DFT results

Calculations on the recoil ejection of Hf from the surface of reconstructed clean monoclinic HfO2(001) after replacing O with S at a density of 0.9 per nm² (Hf kicked along the outward surface normal, bonded by 5 Hf-O and 1 Hf-S bonds, 0.88 Å beneath the topmost atom, 1.06 nm² supercell, T = 0 K) with r2SCAN molecular dynamics (remark: not checked against measurements) yield an outward kinetic energy left to the HfO2 once it has escaped (estimated after a recoil of 19.66 eV) of 4.62 eV and an outward kinetic energy left to the HfO2 once it has escaped (estimated after a recoil of 32.76 eV) of 17.29 eV.